[HSE06@PBE] silica [I41/amd], (100) surface, 7.0 Å slab: calculated band gap = 6.35 eV; vs experimental value: bulk SiO2 (amorphous, fused silica): band gap 9.0 eV (298 K)
[GGA-PBE] ordered Si0.5Ge2.5N4 [Pm], neutral germanium vacancy (V_{Ge}) (site 1 of 5), relative to the pure elements, supercell of 28 atoms: defect formation energy = 8.68 eV
[SevenNet-l3i5+D3(BJ) (machine-learned potential)] Bi3SbSeTe5 [Cm] (remark: without LO-TO splitting): top optical phonon = 156 cm-1
[GGA-PBE] FeB-type zirconium monogermanide, (010) surface, 3.9 Å slab: density of states within about 0.2 eV of the Fermi level = 0.739 states/eV per atom
[GGA-PBEsol] CSiTi2 [Pmc21], (010) surface, 4.7 Å slab: work function = 4.42 eV
[PET-OMat-S (machine-learned potential)] BiLi6Sb [R-3m], neutral antimony vacancy (V_{Sb}), -0.5% biaxial strain in the (0001) plane (cubic {111}), 32-atom supercell, referenced to the pure elements: defect formation energy = 3.20 eV
[r²SCAN] GeSSe [P2/m], sheet, 1 layer: electron affinity = 5.83 eV
[r²SCAN] MnP [Pnma], (001) surface, 11.6 Å film (remark: doubtful): work function = 5.09 eV
[GGA-PBE] Ta2O5 [Pmmn], (010) surface, 13.0 Å film: surface energy = 0.68 J/m2
[GGA-PBE] 3C-silicon carbide [F-43m], indium incorporated on the silicon sublattice (In_{Si}), 1 out of 16 (remark: doubtful): net spin moment of the cell = 0.259 μB, largest spin moment on one atom = 0.012 μB
[r2SCAN+rVV10] Cl9Cr2Rb3 [P63/mmc], tantalum incorporated on the chromium sublattice (Ta_{Cr}), 1 out of 4: net spin moment of the cell = 11 μB, largest spin moment on one atom = 2.956 μB
[r²SCAN] Mg4Zn3O7 [C2/m]: mean distance from Zn to its 6 nearest neighbours = 2.130 Å